Simulation summary

compound, symmetry, system, method, remark, result
SnSi5C4Ge2, P1, "neutral Si interstitial, 24-atom cell", rev-vdW-DF2, -, electronic density of states near the Fermi level (within about 0.4 eV) 0.152 states/eV per atom
HfZr₅CN₅, "Cm, No. 8", -, WC, -, electronic density of states near the Fermi level (within about 0.4 eV) 0.292 states/eV per atom
BaNbO₃, "P6₃/mmc, No. 194", "La_Ba (site 1 of 2), 1 in every 6 substituted", AM05, -, electronic density of states near the Fermi level (within about 0.4 eV) 0.238 states/eV per atom
CoNiGeSi, "Pmn2₁, No. 31", -, PBE, -, electronic density of states near the Fermi level (within about 0.4 eV) 0.378 states/eV per atom
ZrTiSi4, Amm2, "Ni substituting for Si (site 4 of 4), 1 in 20", PBEsol, -, electronic density of states near the Fermi level (within about 0.4 eV) 0.289 states/eV per atom
CuTi₂S₄, "I4₁/amd, No. 141", "Zn_Cu, 1 in every 4 substituted", LDA, doubtful, electronic density of states near the Fermi level (within about 0.4 eV) 0.528 states/eV per atom
TaW₂N₃, "P6̄m2, No. 187", "Nᵢ⁰, 24 atoms per supercell", LDA, -, electronic density of states near the Fermi level (within about 0.4 eV) 0.379 states/eV per atom
TiTaCN, "R3m, No. 160", "P_N, P doping level: 25%", PBE, -, electronic density of states near the Fermi level (within about 0.4 eV) 0.332 states/eV per atom
Pt₄S₃Se₃Te₂, "Pm, No. 6", -, PBE, -, electronic density of states near the Fermi level (within about 0.4 eV) 0.210 states/eV per atom
orthorhombic Ag₃Sn, -, "In_Sn, In doping level: 25%", RPBE, -, electronic density of states near the Fermi level (within about 0.4 eV) 0.271 states/eV per atom
TaMoSe₂Te₂, "P6̄m2, No. 187", "P_Se, P doping level: 25%", rev-vdW-DF2, "doubtful: the cells may differ in a second way, such as a distortion that only some of them made, so their differences needn't come from the stated change", electronic density of states near the Fermi level (within about 0.4 eV) 0.521 states/eV per atom
cubic Laves phase ScNi₂, -, "Ca_Sc, 1 in every 8 substituted", r²SCAN, -, electronic density of states near the Fermi level (within about 0.4 eV) 0.758 states/eV per atom
B2 cobalt monosilicide, -, "Pt_Co, Pt doping level: 25%", PBEsol, doubtful, electronic density of states near the Fermi level (within about 0.4 eV) 0.766 states/eV per atom; spin polarization near E_F -22.82 %
TiPt₂S₂Se₄, "P3m1, No. 156", "Ti_Pt⁰ (next to 3 S and 3 Se), 36 atoms per supercell", GFN1-xTB (tight binding), -, electronic density of states near the Fermi level (within about 0.4 eV) 0.832 states/eV per atom
ordered PtGe₀.₅Si₀.₅, "P4mm, No. 99", "Ge_Pt⁰ (next to 4 Ge and 2 Si), 32 atoms per supercell", RPBE, -, electronic density of states near the Fermi level (within about 0.4 eV) 0.309 states/eV per atom
NiAsSe, "P2₁3, No. 198", "Ge_As, 1 in every 8 substituted", r²SCAN, -, electronic density of states near the Fermi level (within about 0.4 eV) 0.467 states/eV per atom